Computed values

* H2(a) + F(a) → HF(a) + H(a) on Ru(0001): harmonic transition-state theory on optB88-vdW//rev-vdW-DF2 (remark: the same calculation in rev-vdW-DF2 missed its lab check on barriers) log10 of the forward rate constant in s⁻¹ at 200 °C, per site at unit coverages 8.0, log10 of the forward rate constant in s⁻¹ at 300 °C, per site at unit coverages 8.8, log10 of the forward rate constant in s⁻¹ at 400 °C, per site at unit coverages 9.3, log10 of the reverse rate coefficient in s⁻¹ per surface site at 300 °C, for unit coverages of the reacting species 9.7